{"formula": "Y3HfSn8", "sg": "P-1", "xc": "r2SCAN meta-GGA", "ρ [g cm⁻³]": 7.63, "energy relative to the most stable decomposition products [meV per atom]": 15, "cohesive energy Ec [eV atom⁻¹]": 4.26, "density of states at the Fermi level [per eV per atom]": 0.37}
{"formula": "MnBe2P2", "sg": "P-4m2", "xc": "r2SCAN meta-GGA", "B0 [GPa]": 80}